Calculated properties

MACE-MPA-0 (machine-learned potential) run on C4CrMo2W [Cm, no. 8] finished: formation energy = -0.05 eV/atom
PBEsol run on Co7Ni2Rh [P3m1, no. 156] finished: formation energy = 0.04 eV/atom
PBEsol run on PPbTe2Y4 [Imma, no. 74] finished: elastic Debye temperature = 273.2 K
MACE-MPA-0 (machine-learned potential) run on Al3Co3Ti2 [P4mm, no. 99] finished: volume = 13.5 Å³/atom
PET-MAD-S 1.6 (machine-learned potential) run on Cu4HgSn [C2/m] finished: lowest optical phonon at the zone centre (negative if imaginary) = 58.58 cm⁻¹
EAM (force field) run on FeCo2Ni5 [Cmmm] finished: volume = 11.0 Å³/atom
PBEsol run on MgPb2Se4Zn [Pm, no. 6] finished: formation energy = -0.61 eV/atom
HSE12s run on CH4P2S [P21212, no. 18], at 0.5 GPa finished: calculated smallest direct gap = 2.444 eV
HSE12s run on silver chromium thiophosphate [P2/c, no. 13], +2.4% uniaxial strain along [001] (remark: not the ground state) finished: net magnetic moment = 0.30 μB/atom
RPA@r2SCAN run on AgBiS2 [R3m] (remark: doubtful: it includes the strain energy of another functional's geometry) finished: formation energy = -0.22 eV/atom; vs measured: AgBiS2 (phase not stated): formation enthalpy -118.6 kJ/mol (298 K, EMF)
LDA run on Mo3S7SeV [Cm, no. 8], -3% uniaxial strain along [001] finished: density of states within about 0.4 eV of the Fermi level = 0.331 states/eV per atom
WC run on Au2InAlSSe3 [P1] finished: calculated band gap = 1.52 eV
GFN1-xTB (tight binding) run on Al5P2As2Sb [C2] finished: lowest optical phonon at the zone centre (negative if imaginary) = 75.58 cm⁻¹
PET-OMat-S (machine-learned potential) run on C3Sb2Ta5 [R-3m, no. 166] finished: volume = 14.9 Å³/atom
HSE06 run on Cu4Sn2Sr [I4/mcm, no. 140], +2.4% biaxial strain in the (001) plane, other dimensions held finished: density of states within about 0.4 eV of the Fermi level = 0.255 states/eV per atom, mean in-plane stress, positive in tension = 3.606 GPa
r2SCAN+D3(BJ) run on C6H11AuCl2S3 [P212121, no. 19], +1% uniaxial strain along [001] finished: mean electron effective mass = 2.33 m_e
rev-vdW-DF2 run on F6NO2Pd [Cmmm, no. 65] finished: formation energy = -0.93 eV/atom
r2SCAN run on Co4NiPt4Cu [Cm], at 1.5 GPa finished: calculated band gap = 0.00 eV
PBEsol run on manganese monosulfide [R-3m, no. 166], on the lattice of MnSe finished: hole mass (harmonic mean over directions) = 0.324 m_e, largest spin moment on one atom = 4.238 μB; vs measured: unstrained MnS (α, Fm-3m): ordered moment 5 μB (for Mn, low temperature, neutron diffraction)
r2SCAN run on Ni2Zr [Fd-3m, no. 227] finished: formation energy = -0.39 eV/atom
PBEsol run on FeRu5Si4 [P4/mmm, no. 123] (remark: not the ground state) finished: net magnetic moment = 0.38 μB/atom
HSE06@PBE run on MoS3TeW, free-standing 2D crystal, +0.8% biaxial strain in its plane finished: calculated band gap = 1.72 eV
r2SCAN-L run on β-Cr2N [P-31m], +1% uniaxial strain along [1-100] finished: density of states within about 0.2 eV of the Fermi level = 1.093 states/eV per atom, energy relative to the unstrained cell = 0.611 meV/atom, uniaxial stress, positive in tension = 3.210 GPa
PET-MAD-S 1.6 (machine-learned potential) run on C2SSnTa4 [P-6m2, no. 187] finished: elastic constant C44 = 87.62 GPa, Poisson's ratio (Hill average) = 0.311, longitudinal speed of sound in a polycrystal = 4.618 km/s, transverse speed of sound in a polycrystal = 2.420 km/s, elastic Debye temperature = 328.9 K